Calculated properties

Formula  Space group  System  Method  Remark  Result
Ge3Si13  Cm  +1.6% biaxial (001) strain at constant perpendicular cell length  DFT (PBE)  -  directionally averaged hole effective mass (harmonic mean) 0.184 mₑ; E_strained − E_unstrained 6.636 meV per atom; average in-plane stress (tensile positive) 3.062 GPa
cubic HfO2  Fm-3m  -  DFT-LDA  -  directionally averaged hole effective mass (harmonic mean) 0.713 mₑ
K2TaNbO6  R3m  -  DFT-LDA  doubtful  directionally averaged hole effective mass (harmonic mean) 1.416 mₑ
YAlN2  P3m1  biaxially strained by -0.8% in the (0001) plane  DFT (PBE)  -  directionally averaged hole effective mass (harmonic mean) 1.442 mₑ
yttrium niobate  P-4m2  -  AM05  -  directionally averaged hole effective mass (harmonic mean) 1.386 mₑ
Ga6TeSe2S3  -  isolated sheet  DFT-LDA  -  directionally averaged hole effective mass (harmonic mean) 2.560 mₑ
In4GaP4As  Cm  +1% biaxial strain in the (001) plane  DFT (PBEsol)  -  directionally averaged hole effective mass (harmonic mean) 0.092 mₑ; E_strained − E_unstrained 1.471 meV per atom; average in-plane stress (tensile positive) 0.972 GPa
GaB3N3P  Pmm2  -  revPBE+D3(BJ)  doubtful  directionally averaged hole effective mass (harmonic mean) 0.667 mₑ
MgCdGa4O8  F-43m  -  DFT (PBEsol)  doubtful  directionally averaged hole effective mass (harmonic mean) 3.066 mₑ
Tl3BiSbCl9  P3m1  -  DFT (PBEsol)  -  directionally averaged hole effective mass (harmonic mean) 0.858 mₑ
CuScF4  R-3m  -  DFT (r2SCAN)  doubtful  directionally averaged hole effective mass (harmonic mean) 5.449 mₑ
Sc3AlN4  P-6m2  -  DFT (PBEsol)  -  directionally averaged hole effective mass (harmonic mean) 0.369 mₑ
ScSb3Se4Te2  R3m  +2% uniaxial strain parallel to [0001]  DFT-LDA  doubtful: the gap is so narrow that the bands may be inverted  directionally averaged hole effective mass (harmonic mean) 0.140 mₑ
GaScAl2O6  R3  +1.6% biaxial (11-20) strain at constant perpendicular cell length  DFT (PBE)  doubtful  directionally averaged hole effective mass (harmonic mean) 1.748 mₑ
GaAlO3  R3c  +1% biaxial (0001) strain at constant perpendicular cell length  DFT (r2SCAN)  -  directionally averaged hole effective mass (harmonic mean) 1.586 mₑ
zirconium tetraiodide  P-43m  +2% biaxial (001) strain at constant perpendicular cell length  mBJ  doubtful  directionally averaged hole effective mass (harmonic mean) 2.275 mₑ
NiZnTi2O6  R3  ε = -3% along [1-100], all other strain components zero  DFT (PBEsol)  doubtful  directionally averaged hole effective mass (harmonic mean) 2.210 mₑ
SiO2  P6222  -  PBE+D3(BJ)  doubtful  directionally averaged hole effective mass (harmonic mean) 2.652 mₑ
antiferrodistortive strontium titanate  -  biaxially strained by -3.6% in the (001) plane  mBJ  doubtful  directionally averaged hole effective mass (harmonic mean) 5.715 mₑ
MgNi2O3  P-3m1  -3% biaxial strain in the (0001) plane  WC  doubtful  directionally averaged hole effective mass (harmonic mean) 1.260 mₑ
rock-salt lithium chloride  -  -  GLLB-SC  -  directionally averaged hole effective mass (harmonic mean) 1.255 mₑ
GaSc4N5  R-3m  -  DFT (PBEsol)  doubtful: the gap is so narrow that the bands may be inverted  directionally averaged hole effective mass (harmonic mean) 0.629 mₑ
double perovskite cesium sodium indium chloride  -  -  GLLB-SC  doubtful  directionally averaged hole effective mass (harmonic mean) 1.945 mₑ
MgHgZnTe3  Imm2  ε = +2% along [010], all other strain components zero  PBEsol+U  -  directionally averaged hole effective mass (harmonic mean) 0.162 mₑ